rev-vdW-DF2 gives the (0 0 1) surface of FeSi-type RuGe (7.3 Å thick) a work function Φ of 4.9 eV.

r2SCAN gives neutral Va_As (site 1 of 5) in In₄AlAs₅ (space group Cm) (supercell size: 30 atoms) a mean outward NN displacement Δr around the defect of -0.194 Å and a maximum atomic displacement in the host lattice of 0.708 Å.

rigid-ion Morse (force field) gives the (0 0 1) surface of MgZr₂O₅ (space group Cmcm) (5.2 Å thick) an E_surf of 2.6 J m-2.

PBE+D4 gives a 2D form of beta-GaS (space group P6₃/mmc) (1 layer thick) an electron affinity (EA) of 3.8 eV.